Calculated properties

We ran DFT (LDA) on SnLiNaO3 (C2, monoclinic) and found that its ΔEf is -1.95 eV/atom.
We ran HISS on CsRbHOCl (P1) and found that its calculated band gap Eg is 5.51 eV.
When NbTiN (P4/nmm, tetragonal) is calculated with DFT (r2SCAN), the lowest Γ-point phonon frequency excluding acoustic modes (imaginary reported as negative) is 126.0 cm-1.
When In3AuBa2 (Cm, monoclinic) (at 2 GPa) is calculated with DFT-PBEsol (remark: without LO-TO splitting), the highest Γ-point phonon frequency is 147 cm-1.
When InAgRb2Br4 (P2/m, monoclinic) is calculated with optB88-vdW, the average volume per atom is 35.2 Å^3/atom.
When Bi3AsSe6 (R3m, rhombohedral) (-1% biaxial strain in the (0001) plane) is calculated with HISS, the calculated lowest direct bandgap is 0.737 eV.
We ran DSH on Ag2TiCl6 (R-3) (on the lattice of Ag2ZrCl6) and found that its calculated lowest direct bandgap is 4.141 eV.
We ran AM05 on Ti2Hf2O (P4/mmm, tetragonal) and found that its density of electronic states g(E) within roughly 0.2 eV on either side of the Fermi level is 0.842 states/eV per atom.
We ran r2SCAN+SOC on RuYSi (P-6m2, hexagonal) and found that its average volume per atom is 19.6 Å^3/atom.
When AlZn2 (Cmcm, orthorhombic) is calculated with SevenNet-l3i5 (machine-learned potential) (remark: doubtful: it relaxed to a cell whose proportions differ from the given one's by over 8%), the average volume per atom is 15.9 Å^3/atom.
We ran RPA@r2SCAN on GaBNAs (Amm2, orthorhombic) and found that its ΔEf is -0.30 eV/atom.
When CdCaSrAsSb (Cmc21, orthorhombic) (+2% uniaxial strain along [100]) is calculated with MS0, the energy difference ΔE with respect to the unstrained lattice is 2.708 meV per atom and the tension-positive uniaxial stress is 1.498 GPa.